1. rhombohedral ZrTeHI in R3m, No. 160: LDA wavenumber of the lowest-lying optical phonon at the Brillouin zone centre (negative if imaginary) 97.24 cm⁻¹
2. monoclinic magnesium gallium arsenide (MgGaAs) in C2, No. 5: MACE-MPA-0 (machine-learned potential) (remark: doubtful) wavenumber of the lowest-lying optical phonon at the Brillouin zone centre (negative if imaginary) 36.39 cm⁻¹